Formula  Space group  System  Method  Remark  Result
Zr$_3$PtNi$_2$Zn$_3$  #189  (10$\bar{1}$0) surface, 12.0 Å thick film  HSE06  -  calculated band gap 0.00 eV
BaCaAu$_2$As$_2$  #164  neutral Au-site vacancy (V$_{Au}$), periodic cell with 24 atoms  r²SCAN  -  mean outward shift of the defect site's first shell of neighbours -0.060 Å; largest shift of a host atom 0.103 Å
Mo3W5Cr  Imm2  -  LDA  -  density of states within about 0.4 eV of the Fermi level 0.607 states/eV per atom
ScPtNiSn  #216  (110) surface, 6.8 Å thick film  HSE06  -  calculated band gap 0.00 eV
PdV2S2Se4  C2/m  -  rVV10  -  density of states within about 0.4 eV of the Fermi level 0.322 states/eV per atom
Ca4Pd2N  I4/mmm  (100) surface, 4.7 Å film  PBEsol  -  mean distance to the nearest neighbour 2.498 Å; distance between the film's outermost nuclei 2.596 Å; shortest distance between two atoms 2.296 Å
Sr$_6$Ga$_5$N  #167  In atom occupying a Ga lattice site (In$_{Ga}$) (3-fold site), 1 out of 10  vdW-DF2  -  density of states within about 0.4 eV of the Fermi level 0.431 states/eV per atom
Au$_3$Ag$_2$  #83  (110) surface, 13.5 Å thick film  PBEsol  -  calculated band gap 0.00 eV
InYAl$_2$N$_4$  #156  neutral Y-on-In antisite (Y$_{In}$), +3% biaxial epitaxial strain on (0001) (ordered-phase indexing), 32-atom simulation cell  PBEsol  -  mean outward shift of the defect site's first shell of neighbours 0.053 Å; largest shift of a host atom 0.116 Å
Pt13Ag3  P-6m2  -  HSE06  -  density of states within about 0.4 eV of the Fermi level 0.719 states/eV per atom
FeAsSe  P21/c  (100) surface, 10.7 Å film  HISS  -  ionization potential 5.65 eV
KNa$_2$AsI$_6$  #146  neutral K-site vacancy (V$_{K}$), periodic cell with 40 atoms  r²SCAN+D3(BJ)  doubtful: the moment doesn't fit the electron count, so bands are partly filled on this k-mesh  net spin moment of the cell 0.886 μB; largest spin moment on one atom 0.079 μB
Heusler FeCo$_2$Ga  -  Al atom occupying a Ga lattice site (Al$_{Ga}$), 1 out of 8  r²SCAN  -  density of states within about 0.4 eV of the Fermi level 0.457 states/eV per atom; spin polarisation near the Fermi level -20.23 %; net spin moment of the cell 41.35 μB; largest spin moment on one atom 2.971 μB
Cu$_2$MoCl$_6$  #146  -  r²SCAN+D3(BJ)  -  net moment 0.22 μB per atom
Cu$_2$SiS$_2$Se  #44  -  PBEsol+D3(BJ)  doubtful: it includes the strain energy of another functional's geometry  energy of formation -0.42 eV per atom
Ta5W4Ru  -  (110) film, about 9 Å thick, with Cu for the outermost Ru  vdW-DF2  -  work function 4.95 eV